Computed values

When Ag7Sb [P-6m2] is calculated with r2SCAN, the bulk modulus K is 93 GPa.

We ran r2SCAN on BaThN2 [P63/mmc] and found that its bulk modulus K is 114 GPa.

We ran r2SCAN on ErRu3C [Pm-3m] and found that its bulk modulus K is 239 GPa.

When calcium thorium phosphate (CaTh(PO4)2) [Pc] is calculated with r2SCAN, the bulk modulus K is 112 GPa.

When manganese(IV) fluoride (MnF4) [P4332] is calculated with r²SCAN+U, the bulk modulus K is 18 GPa.

We ran r2SCAN on disodium tin trioxide (Na2SnO3) [C2/m] and found that its bulk modulus K is 94 GPa.

When Th4Si3Te2 [P-3m1] is calculated with PBEsol, the bulk modulus K is 89 GPa.

We ran r2SCAN on Na2InO2F [P63/mmc] and found that its bulk modulus K is 86 GPa.